Calculated properties

## orthorhombic Mg3ZnO4 (space group Cmmm, orthorhombic)
DFT (r2SCAN) results
Mg-projected mean phonon frequency: 345 1/cm
Zn-projected mean phonon frequency: 182 1/cm
O-projected mean phonon frequency: 431 1/cm

## orthorhombic Cr2O5 (space group Pmmn, orthorhombic)
r2SCAN+U+rVV10 results
Cr-projected mean phonon frequency: 391 1/cm
O-projected mean phonon frequency: 461 1/cm

## monoclinic Bi4MgO9 (space group P2/c, monoclinic)
DFT (r2SCAN) results
Bi-projected mean phonon frequency: 128 1/cm
Mg-projected mean phonon frequency: 240 1/cm
O-projected mean phonon frequency: 381 1/cm

## CuIn5Se8 (space group P-42m)
r2SCAN+rVV10 results
Cu-projected mean phonon frequency: 111 1/cm
In-projected mean phonon frequency: 123 1/cm
Se-projected mean phonon frequency: 144 1/cm

## orthorhombic CsBeF3 (space group Pnma, orthorhombic)
DFT (r2SCAN) results
Cs-projected mean phonon frequency: 60 1/cm
Be-projected mean phonon frequency: 709 1/cm
F-projected mean phonon frequency: 284 1/cm

## RbVBr3 (space group P63cm)
r2SCAN+U+rVV10 results
Rb-projected mean phonon frequency: 52 1/cm
V-projected mean phonon frequency: 201 1/cm
Br-projected mean phonon frequency: 106 1/cm

## orthorhombic Li3AuS2 (space group Ibam, orthorhombic)
DFT (r2SCAN) results
Li-projected mean phonon frequency: 296 1/cm
Au-projected mean phonon frequency: 74 1/cm
S-projected mean phonon frequency: 230 1/cm

## stibivanite (VSb2O5) (space group C2/c, monoclinic)
r2SCAN+U results
V-projected mean phonon frequency: 356 1/cm
Sb-projected mean phonon frequency: 159 1/cm
O-projected mean phonon frequency: 429 1/cm

## B2 YIr (space group Pm-3m, cubic)
DFT (r2SCAN) results
first moment of the normalized phonon density of states: 129 1/cm
Debye temperature from the mean phonon frequency: 248 K
largest gap in the phonon spectrum: 0 1/cm
zero-point energy correction: 24.0 meV atom⁻¹
constant-volume specific heat (Cv, 298 K): 0.171 J/(g K)

## α-Bi2Te3
r2SCAN+rVV10 results
Bi-projected mean phonon frequency: 69 1/cm
Te-projected mean phonon frequency: 92 1/cm

## Sr2Al2GeO7 (space group P21)
DFT (r2SCAN) results
Sr-projected mean phonon frequency: 136 1/cm
Al-projected mean phonon frequency: 480 1/cm
Ge-projected mean phonon frequency: 302 1/cm
O-projected mean phonon frequency: 462 1/cm

## monoclinic Ca4O3F2 (space group C2/m, monoclinic)
DFT (r2SCAN) results
Ca-projected mean phonon frequency: 239 1/cm
O-projected mean phonon frequency: 353 1/cm
F-projected mean phonon frequency: 267 1/cm

## orthorhombic Sm2ZrS5 (space group Pnma, orthorhombic)
DFT (r2SCAN) results
Sm-projected mean phonon frequency: 109 1/cm
Zr-projected mean phonon frequency: 169 1/cm
S-projected mean phonon frequency: 244 1/cm

## triclinic MgS2O7 (space group P-1, triclinic)
DFT (r2SCAN) results
Mg-projected mean phonon frequency: 312 1/cm
S-projected mean phonon frequency: 686 1/cm
O-projected mean phonon frequency: 531 1/cm

## tetragonal TbPt2Si2 (space group I4/mmm, tetragonal)
DFT (r2SCAN) results
Tb-projected mean phonon frequency: 97 1/cm
Pt-projected mean phonon frequency: 85 1/cm
Si-projected mean phonon frequency: 313 1/cm

## orthorhombic FeCoAl12 (space group Amm2, orthorhombic)
DFT (r2SCAN) results
Fe-projected mean phonon frequency: 227 1/cm
Co-projected mean phonon frequency: 201 1/cm
Al-projected mean phonon frequency: 258 1/cm

## rhombohedral MgRh2IrO6 (space group R3, rhombohedral)
DFT (r2SCAN) results
Mg-projected mean phonon frequency: 328 1/cm
Rh-projected mean phonon frequency: 244 1/cm
Ir-projected mean phonon frequency: 196 1/cm
O-projected mean phonon frequency: 496 1/cm

## rhombohedral GaVF6 (space group R-3, rhombohedral)
r2SCAN+U results
Ga-projected mean phonon frequency: 257 1/cm
V-projected mean phonon frequency: 328 1/cm
F-projected mean phonon frequency: 317 1/cm

## SrCa2As2 (space group P-3m1)
r2SCAN+rVV10 results
Sr-projected mean phonon frequency: 99 1/cm
Ca-projected mean phonon frequency: 181 1/cm
As-projected mean phonon frequency: 131 1/cm

## rhombohedral Ni2ScSbO6 (space group R3, rhombohedral)
r2SCAN+U results
Ni-projected mean phonon frequency: 224 1/cm
Sc-projected mean phonon frequency: 280 1/cm
Sb-projected mean phonon frequency: 241 1/cm
O-projected mean phonon frequency: 459 1/cm

## cubic K2SrNi(NO2)6 (space group Fm-3, cubic)
r2SCAN+U results
K-projected mean phonon frequency: 84 1/cm
Sr-projected mean phonon frequency: 135 1/cm
Ni-projected mean phonon frequency: 221 1/cm
N-projected mean phonon frequency: 748 1/cm
O-projected mean phonon frequency: 435 1/cm

## trigonal SrAg2Se2 (space group P-3m1, trigonal)
r2SCAN+rVV10 results
Ag-projected mean phonon frequency: 67 1/cm
Sr-projected mean phonon frequency: 116 1/cm
Se-projected mean phonon frequency: 133 1/cm

## rhombohedral In3Te4 (space group R-3m, rhombohedral)
r2SCAN+rVV10 results
In-projected mean phonon frequency: 93 1/cm
Te-projected mean phonon frequency: 92 1/cm

## monoclinic Ba5B4O10F2 (space group C2/c, monoclinic)
DFT (r2SCAN) results
Ba-projected mean phonon frequency: 101 1/cm
B-projected mean phonon frequency: 890 1/cm
O-projected mean phonon frequency: 452 1/cm
F-projected mean phonon frequency: 217 1/cm